First-principles data

When a substitutional Re impurity at the Hf site in monoclinic HfO$_{2}$ (net spin 3 μB at charge -2 and 2 μB at charge -3, in a metastable form at charge -3) is calculated with DD-r2SCAN (remark: one charge is never the lowest (negative U); the spin is unsure; such values missed their lab check), the vertical photoionization energy (electron release from charge -3) is 1.45 eV.